1. Mg9Si5 (space group P63/m), Li substituting for Si (site 2 of 3), 1 in 10: DFT (PBEsol) energy of substitution 0.90 eV
2. LaSc5Al4 (space group P4/mmm), Y substituting for La, 1 in 4: PET-OMat-S (machine-learned potential) energy of substitution -0.08 eV
3. TiTa3Nb2C3 (space group No. 156), W atom occupying a Ta lattice site (site 1 of 3), 1/12 substitution: PET-OMat-S (machine-learned potential) energy of substitution 0.54 eV
4. rhombohedral BiAlO3 (space group R3c), Zr substituting for Al, 1 in 8: r2SCAN+rVV10+SOC energy of substitution 0.38 eV
5. InGaZnO4 (space group No. 160), As atom occupying a Ga lattice site, 1/4 substitution: DFT (PBEsol) (remark: doubtful: two programs disagree under PBEsol) energy of substitution 3.29 eV
6. α-SrSiO3 (space group No. 15), Lu atom occupying a Sr lattice site (site 2 of 2), 1/6 substitution: optB88-vdW (remark: doubtful: it includes the strain energy of another functional's geometry) energy of substitution 2.12 eV
7. L12 TaRh3 (space group Pm-3m), Fe substituting for Ta, 1 in 8: DFT (PBEsol) energy of substitution 2.62 eV
8. CoNi2Cu (space group P4/mmm), Au substituting for Cu, 1 in 8: DFT (r2SCAN) energy of substitution 0.29 eV
9. Ti3Nb3Ge4 (space group No. 5), Sn atom occupying a Ge lattice site (site 2 of 3), 1/12 substitution: PET-OMAD-S (machine-learned potential) energy of substitution 1.46 eV
10. double perovskite Ba2LuTaO6, La atom occupying a Ba lattice site, 1/8 substitution: SevenNet-0 (machine-learned potential) energy of substitution -0.16 eV
11. In3GaAl2N6 (space group R3), B substituting for Ga, 1 in 4: hybrid DFT (HSE06) energy of substitution 1.77 eV
12. Cu5In (space group No. 65), Ni atom occupying a Cu lattice site (site 1 of 3), 1/30 substitution: DFT (r2SCAN) energy of substitution -0.12 eV
13. rock-salt MnN (space group No. 225), H atom occupying a N lattice site, 1/16 substitution: DFT (PBEsol) (remark: not the ground state) energy of substitution 0.09 eV
14. AgAs2 (space group P21/c), Cd substituting for Ag, 1 in 8: DFT (PBEsol) energy of substitution 0.12 eV
15. NbSnS3Se (space group No. 156), P atom occupying a S lattice site (site 6 of 6), 1/18 substitution: r2SCAN+D3(BJ) energy of substitution 1.40 eV
16. La2LuScO6 (space group No. 187), Cl atom occupying an O lattice site (next to 3 Lu), 1/24 substitution: DFT (r2SCAN) (remark: doubtful: two programs disagree under PBEsol) energy of substitution 3.48 eV
17. Mg3MoO6 (space group R3), Li substituting for Mg (site 1 of 3), 1 in 21: DFT (PBEsol) energy of substitution 3.32 eV
18. Sn2SSe3 (space group No. 156), Al atom occupying a Sn lattice site (site 1 of 4), 1/12 substitution: TM (remark: doubtful: it includes the strain energy of another functional's geometry) energy of substitution -0.06 eV
19. TlHCl2 (space group No. 11), Pb atom occupying a Tl lattice site, 1/8 substitution: r2SCAN+rVV10 (remark: doubtful) energy of substitution 1.31 eV
20. Na3TeH (space group No. 194), P atom occupying a Te lattice site, 1/6 substitution: DFT (r2SCAN) energy of substitution 3.20 eV
21. IrAgBi2O8 (space group P2/m), Te substituting for Bi, 1 in 4: OFR2 (remark: doubtful: it includes the strain energy of another functional's geometry) energy of substitution -0.01 eV
22. GeSi2 (space group No. 53), Al atom occupying a Si lattice site (next to 4 Si), 1/16 substitution: SOGGA energy of substitution 0.91 eV
23. 4H-ZnS (space group No. 186), Be atom occupying a Zn lattice site (site 1 of 2), 1/16 substitution: DFT (PBEsol) energy of substitution -0.34 eV
24. Ag5Al6 (space group C2/m), Ge substituting for Al (next to 2 Ag and 10 Al), 1 in 18: DFT (r2SCAN) energy of substitution 0.56 eV
25. chalcopyrite AgGaS2, Ti atom occupying a Ga lattice site, 1/8 substitution: DFT (r2SCAN) energy of substitution -1.10 eV
26. In3GaS4 (space group No. 6), Te atom occupying a S lattice site (site 4 of 4), 1/16 substitution: hybrid DFT (HSE06) energy of substitution 0.84 eV
27. Ga7As2Sb5 (space group No. 119), Ge atom occupying a Sb lattice site (site 3 of 3), 1/10 substitution: DFT (r2SCAN) energy of substitution 0.68 eV
28. In3GaBi4 (space group P-43m), Ge substituting for Ga, 1 in 4: DFT (LDA) (remark: doubtful: it includes the strain energy of another functional's geometry) energy of substitution 0.30 eV
29. Ga2Al4N3P3 (space group No. 8), Si atom occupying a Ga lattice site (4-fold site), 1/4 substitution: r2SCAN+rVV10 energy of substitution 0.74 eV
30. MgLaRhSi2 (space group No. 119), Sb atom occupying a Si lattice site, 1/10 substitution: hybrid DFT (HSE06) energy of substitution -0.32 eV
31. nine-layer rhombohedral BaRuO3, Zn atom occupying a Ru lattice site (site 2 of 2), 1/6 substitution: optPBE-vdW (remark: doubtful: it includes the strain energy of another functional's geometry) energy of substitution -0.07 eV
32. Hf2Si (space group I4/mcm), Ru substituting for Hf, 1 in 16: MACE-MPA-0 (machine-learned potential) energy of substitution 0.75 eV